Formula	Symmetry	Method	Result
Ru$_2$Tm$_5$	C2/c	DFT-r2SCAN	plasma frequency 1.98 eV; rms Fermi velocity 2.31 ×10⁵ m/s; resistivity times mean free path 31.5 ×10⁻¹⁶ Ω m²; lowest plasma frequency 1.63 eV; highest plasma frequency 2.13 eV; resistivity times mean free path along best axis 27.4 ×10⁻¹⁶ Ω m²
CuIn$_2$La$_8$	C2/m	DFT-r2SCAN	width of hyperbolic range 0.00 eV; mean interband ε2 from 800 to 2500 nm 49